Crystal & Space group & System & Theory & Remark & Result \\
\hline
Cd$_{3}$SeTe$_{2}$ & P3m1, trigonal & neutral missing Se atom (v$_\text{Se}$), 24-atom cell, from the pure elements & GGA-PBE & - & formation energy E$_{f}$ 2.49 eV \\
SnSi$_{7}$Ge$_{8}$ & I-4m2, tetragonal & neutral H in an interstitial position (H$_\text{i}$), 32-atom cell & r²SCAN & doubtful & total spin magnetic moment of the cell 0.322 μB; highest spin moment of any atom 0.038 μB \\
Mo$_{7}$TaN$_{8}$ & P3m1, trigonal & neutral missing Mo atom (v$_\text{Mo}$) (site 3 of 3), 32-atom cell & GGA-PBE & - & mean outward NN displacement Δr around the defect 0.008 Å; maximum displacement of a host atom from its unrelaxed position 0.149 Å \\
Ga$_{3}$In$_{2}$AlSb$_{6}$ & P31m, trigonal & - & GGA-PBEsol & - & theoretical density 5.403 g/cm^3; mean nearest-neighbour distance 2.678 Å; lattice parameter a 7.634 Å; lattice parameter c 7.285 Å; mean nearest-neighbour (NN) distance of indium for a coordination number of 4 2.794 Å; mean nearest-neighbour (NN) distance of aluminum for a coordination number of 4 2.650 Å \\
SrBaF$_{4}$(11-20) & R-3m, rhombohedral & 8.6 Å film & GGA-PBEsol & doubtful & calculated lowest direct bandgap 6.330 eV \\
Ga$_{2}$RuLi(110) & Fm-3m, cubic & 6.4 Å film & MACE-MPA-0 (machine-learned potential) & - & surface energy γ 0.93 J/m² \\
Al$_{3}$AuCo & P3m1, trigonal & neutral missing Al atom (v$_\text{Al}$) (9-fold site), 30-atom cell & LDA & - & mean outward NN displacement Δr around the defect -0.069 Å; maximum displacement of a host atom from its unrelaxed position 0.109 Å \\
Ga$_{6}$NbTa(110) & Cmme, orthorhombic & 9.2 Å film & GGA-PBE & - & mean nearest-neighbour distance 2.655 Å; film thickness (nucleus to nucleus) 7.673 Å; minimum interatomic distance 2.583 Å \\
Al$_{2}$Au$_{2}$Th & Cmme, orthorhombic & substitutional Ag impurity at the Au site (Ag$_\text{Au}$) (5-fold site), 1 in 12 & r²SCAN & - & ΔE$_{sub}$ 1.33 eV \\
WSnO$_{5}$ & Pm, monoclinic & - & GGA-PBEsol & - & calculated largest energy gap near the Fermi level 1.669 eV; calculated HOMO-LUMO gap 1.669 eV \\
AlGa$_{4}$As$_{4}$Sb(010) & Cm, monoclinic & 4.1 Å film & PET-OMAD-S (machine-learned potential) & - & surface energy γ 0.54 J/m² \\
NiCoFe$_{2}$(010) & Cm, monoclinic & 6.3 Å film & GGA-PBE & - & surface energy γ 2.33 J/m² \\
ScGe$_{2}$SbTe$_{5}$ & P3m1, trigonal & neutral antisite Ge on the Te sublattice (Ge$_\text{Te}$) (next to 6 Ge), 36-atom cell, from the pure elements & GGA-PBE & doubtful: it includes the strain energy of another functional's geometry & formation energy E$_{f}$ 1.58 eV \\
In$_{3}$AlSb$_{4}$ & P-43m, cubic & - & PET-OMAD-S+D3(BJ) (machine-learned potential) & - & Voigt–Reuss–Hill shear modulus 21.90 GPa; polycrystalline Young's modulus (Hill) 57.37 GPa; excess enthalpy over a mechanical mixture of F-43m InSb and F-43m AlSb 4.533 meV per atom; polycrystalline Poisson's ratio ν (Hill average) 0.310; Vickers hardness H$_{V}$ from an empirical formula 3.306 GPa; aggregate compressional wave velocity V$_{P}$ 3.776 km s⁻¹ \\
C54 TiGe$_{2}$ & - & - & MACE-MPA-0 (machine-learned potential) & - & formation energy from the elements -0.43 eV atom⁻¹ \\
Ge$_{2}$SbBiS$_{5}$ & P3m1, trigonal & sheet, 2 layers & r²SCAN+rVV10 & - & calculated bandgap 0.65 eV \\
CoWB & Pnma, orthorhombic & - & SevenNet-0 (machine-learned potential) & - & formation energy from the elements -0.52 eV atom⁻¹ \\
Cr$_{2}$Ti$_{3}$N$_{5}$ & R-3m, rhombohedral & - & r²SCAN & not the ground state; doubtful: it includes the strain energy of another functional's geometry & formation energy from the elements -1.48 eV atom⁻¹ \\
Ag$_{3}$Ca$_{3}$P$_{2}$As(10-10) & P-62m, hexagonal & 6.0 Å film & GGA-PBEsol & - & surface energy γ 1.12 J/m² \\
ZnHg$_{4}$Se$_{5}$(11-20) & R3m, rhombohedral & 6.4 Å film & GGA-PBEsol & - & mean nearest-neighbour distance 2.544 Å; film thickness (nucleus to nucleus) 4.733 Å; minimum interatomic distance 2.387 Å \\
CoNb$_{4}$Si & P4/mcc, tetragonal & substitutional As impurity at the Si site (As$_\text{Si}$), 1 in 4 & r²SCAN & - & N(E) within ~0.4 eV of E$_{F}$ 0.807 states/eV per atom \\
Pb$_{4}$SrBa$_{3}$ & Cm, monoclinic & - & PET-OMat-S (machine-learned potential) & - & polycrystalline transverse sound velocity 1.357 km s⁻¹; Debye temperature Θ$_{D}$ from the average sound velocity 129.8 K \\
L12 Ni$_{3}$Pt & - & substitutional Co impurity at the Pt site (Co$_\text{Pt}$), 1 in 8 & GGA-PBE & - & ΔE$_{sub}$ 0.40 eV \\
Fe & - & (001) film, about 13 Å thick & MS2 & - & net magnetic moment μ 2.39 μ_B/atom \\